DFT results

InGaZnO$_4$ (amorphous), In atom (bonded to 5 O and 1 H; to 6 O without the defect; 2.16 Å from the defect) at an O vacancy holding two H (charge +2; as one H on metal and a hydroxyl; the missing O was bonded to 3 In and 1 Zn; nearest metals Zn at 1.7 Å, In at 2.2 Å, In at 2.3 Å, In at 2.5 Å and Zn at 3.0 Å) by r2SCAN (remark: such values missed their lab check, which had only other elements; a learned potential made the glass) → ¹¹⁵In NMR quadrupolar coupling parameter C_Q -198 MHz, η (EFG) 0.09
amorphous multicomponent oxide with In, Ga and Zn cations in a mole ratio of 4:2:3, In atom (bonded to 4 O; 3.39 Å from the defect) at an O vacancy (charge +2; the missing O was bonded to 2 In, 1 Ga and 1 Zn; nearest metals In at 2.0 Å, Zn at 2.3 Å, Ga at 2.3 Å, In at 2.7 Å and In at 3.4 Å) by r2SCAN (remark: such values missed their lab check, which had only other elements; a learned potential made the glass; the structure isn't a minimum in HSE06) → ¹¹⁵In NMR quadrupolar coupling parameter C_Q -171 MHz, η (EFG) 0.31